Simulation summary

DFT (r2SCAN) run on Cd6TeS3Se2 (space group Cm), +1% biaxial strain in the (001) plane, other dimensions held finished: calculated direct gap E_g,dir = 0.926 eV
DFT (r2SCAN) run on monoclinic Ti₃HfSi₄ (space group Pm, no. 6) finished: volume = 15 Å3/atom
MACE-MPA-0 (machine-learned potential) run on trigonal ZnCd₂S₃ (space group P3m1, no. 156) finished: B_0 = 54 GPa
LAK run on orthorhombic Al₃P₅N₈ (space group Pmm2, no. 25) finished: calculated bandgap energy = 0.0 eV